DFT results

DFT-r2SCAN predicts that a (110)-oriented film of Cu1 Ga1 Y2 (film thickness ~7 Å) has a computed band gap of 0.00 eV.

DFT-HSE06 predicts that the (101) surface plane of Ga2 Mo1 Nb2 [P4/mbm] (thickness t = 6.2 Å) has a computed band gap of 0.00 eV.

WC gives the (001) surface plane of Ba2 Ni1 O4 [I4/mmm] (thickness t = 12.9 Å) a computed band gap of 0.00 eV.

DFT-HSE06 predicts that a (112̄0)-oriented film of Cl2 Cu1 K1 (about 10 Å thick, orientation given in the ordered crystal's axes, with cesium in place of the outermost potassium) has a computed band gap of 4.68 eV.